{"formula": "RuSn2", "sg": "I4/mcm", "case": "point defect Ti_Sn, 1 in 16", "xc": "optB88-vdW", "N(E) within ~0.4 eV of E_F [states/eV per atom]": 0.634}
{"formula": "YCoAl5", "sg": "P4/mmm", "case": "Zn substituting for Al (12-fold site), 1 in 20", "xc": "PBEsol", "remark": "doubtful: the k-mesh, or the interpolation on it, may be too coarse", "N(E) within ~0.4 eV of E_F [states/eV per atom]": 0.299}
{"formula": "SrPt3Al2", "sg": "P6/mmm", "xc": "r2SCAN", "N(E) within ~0.4 eV of E_F [states/eV per atom]": 0.295}
{"formula": "Ti2Rh3Cu", "sg": "P-3m1", "xc": "r2SCAN", "N(E) within ~0.4 eV of E_F [states/eV per atom]": 0.383}
{"formula": "Au14AgAl", "sg": "P4/mmm", "xc": "r2SCAN", "N(E) within ~0.4 eV of E_F [states/eV per atom]": 0.287}
{"formula": "Ti2CoNi2Si4", "sg": "P3m1", "case": "neutral point defect Vac_Ni (next to 5 Si and 3 Ti), 36-atom cell", "xc": "r2SCAN+rVV10", "N(E) within ~0.4 eV of E_F [states/eV per atom]": 0.337}
{"formula": "D022 NbPd3", "sg": "I4/mmm", "case": "Hf substituting for Nb, 1 in 9", "xc": "HSE12s", "N(E) within ~0.4 eV of E_F [states/eV per atom]": 0.346}
{"formula": "Ta2WSe2Te4", "sg": "P3m1", "xc": "HSE06", "N(E) within ~0.4 eV of E_F [states/eV per atom]": 0.447}
{"formula": "SrRuO3", "sg": "C222_1", "case": "neutral point defect Vac_Sr (10-fold site), 40-atom cell", "xc": "HSE06", "N(E) within ~0.4 eV of E_F [states/eV per atom]": 0.343}
{"formula": "GeTiTe3", "case": "neutral point defect Te_Ti in a sheet, 30-atom cell", "xc": "r2SCAN", "N(E) within ~0.4 eV of E_F [states/eV per atom]": 0.299, "near-E_F spin polarization [%]": 83.93, "net spin magnetisation per cell [μB]": 6, "highest spin moment of any atom [μB]": 1.152}
{"formula": "Nb2WCN2", "sg": "P-6m2", "xc": "r2SCAN", "N(E) within ~0.4 eV of E_F [states/eV per atom]": 0.227}
{"formula": "ReAl12", "sg": "Im-3", "xc": "r2SCAN", "N(E) within ~0.4 eV of E_F [states/eV per atom]": 0.225}
{"formula": "Hf3Zr3GaBi2", "sg": "P-62m", "xc": "rev-vdW-DF2", "N(E) within ~0.4 eV of E_F [states/eV per atom]": 0.431}
{"formula": "Zr6CN", "sg": "P-31c", "case": "neutral point defect Vac_N, 32-atom cell", "xc": "r2SCAN-L", "N(E) within ~0.4 eV of E_F [states/eV per atom]": 0.921}
{"formula": "DyFe4Cu3O12", "sg": "Im-3", "case": "point defect Re_Fe, 1 in 8", "xc": "HSE06", "remark": "doubtful: the cells may be in different spin or electronic states, so their differences needn't come from the stated change", "N(E) within ~0.4 eV of E_F [states/eV per atom]": 0.067}
{"formula": "TiTaWAl", "sg": "F-43m", "case": "point defect Nb_Ti, 1 in 8", "xc": "rev-vdW-DF2", "remark": "doubtful", "N(E) within ~0.4 eV of E_F [states/eV per atom]": 0.774}